Task: estimate the PBEsol on rescaled r²SCAN geometries result for fluorine trapped by the nitrogen vacancy in Ta5N6 [P63/mcm, No. 193] (fluorine with 4 Ta and 4 N in its coordination shell) (remark: not checked against measurements; the real crystal is probably full of vacancies, unlike this ideal one).
Answer: E_b of interstitial F to the vacancy (no ZPE, E_b > 0 for attraction) 3.02 eV and F–vacancy binding energy (relative to interstitial F, positive for attraction, with r2SCAN ZPE correction) 3.04 eV

Task: estimate the RPBE on rescaled r²SCAN geometries result for one F atom captured by the V monovacancy in VC [Fm-3m, No. 225] (5 V and 10 C around the F atom, C of the host moved out of lattice position) (remark: not checked against measurements; run without spin, though r2SCAN would give the crystal moments; the lone vacancy reconstructs, with host C displaced off the lattice sites).
Answer: E_b of interstitial F to the vacancy (no ZPE, E_b > 0 for attraction) 2.97 eV and F–vacancy binding energy (relative to interstitial F, positive for attraction, with r2SCAN ZPE correction) 2.97 eV

Q: What does DFT-r2SCAN give for fluorine trapped by the molybdenum vacancy in MoSi2 [I4/mmm, No. 139] (F in 1-fold Si coordination) (remark: not checked against measurements)?
A: The E_b of interstitial F to the vacancy (no ZPE, E_b > 0 for attraction) is 4.30 eV and the E_bind(F_i–vacancy) incl. ZPE (attraction positive) is 4.31 eV.

Task: estimate the r²SCAN+rVV10 on rescaled r²SCAN geometries result for F trapped at a vacancy of Nb in NbB2 [P6/mmm] (F next to 1 B, host B displaced off the lattice sites) (remark: not checked against measurements; the real crystal is probably full of vacancies, unlike this ideal one).
Answer: E_b of interstitial F to the vacancy (no ZPE, E_b > 0 for attraction) 3.46 eV and F–vacancy binding energy (relative to interstitial F, positive for attraction, with r2SCAN ZPE correction) 3.45 eV